DFT results

## underdense amorphous InGaZnO4 of density 4.75 g/cm³, In atom (with a share of the trapped electrons; neighbours O at 2.21, 2.21, 2.24 and 2.29 Å; nearest metal In at 3.14 Å; 1.76 Å from the defect) at an O vacancy (charge 0; the missing O was bonded to 3 In; nearest metals In at 1.8 Å, In at 1.9 Å, In at 2.3 Å, Ga at 3.2 Å and Zn at 3.6 Å)
r2SCAN ΔSCF results
remark: not checked against measurements; a learned potential made the glass
core-level In 3d binding-energy shift (relative to its element's mean in the defect-free film): -0.21 eV